Calculated properties

Formula & System & Functional & Result \\
\hline
normal spinel MgAl$_{2}$O$_{4}$ & Pd-for-Mg substitution & DD-RSH-CAM & shortest Pd–O separation, defect charge +3 1.85 Å; off-center distance of the Pd dopant, charge state +3 0.11 Å; shortest Pd–O separation, defect charge +2 1.86 Å; off-center distance of the Pd dopant, charge state +2 0.12 Å; shortest Pd–O separation, defect charge +1 1.98 Å; off-center distance of the Pd dopant, charge state +1 0.00 Å \\
tetragonal perovskite PbTiO$_{3}$ & interstitial Pd & HSE & shortest Pd–O separation, defect charge +2 1.98 Å; shortest Pd–O separation, defect charge +1 2.11 Å; shortest Pd–O separation, defect charge 0 2.09 Å \\
zircon-type ZrSiO$_{4}$ & interstitial Pd & DD-RSH-CAM & shortest Pd–O separation, defect charge +4 1.93 Å; shortest Pd–O separation, defect charge +3 1.93 Å; shortest Pd–O separation, defect charge +2 2.07 Å; shortest Pd–O separation, defect charge +1 2.03 Å; shortest Pd–O separation, defect charge 0 2.10 Å; shortest Pd–Si separation, defect charge -2 2.22 Å \\